DFT-r2SCAN run on HfZr2Ga in P4/mmm finished: formation energy = -0.31 eV per atom
DFT-r2SCAN run on CN₂O₂Sm₂ in No. 164 (remark: 4f levels left out) finished: gap slope with pressure = 13.2 meV/GPa, theoretical gap slope with log volume = -1.63 eV, theoretical least direct gap slope with log volume = -1.70 eV, hydrostatic bulk modulus = 123 GPa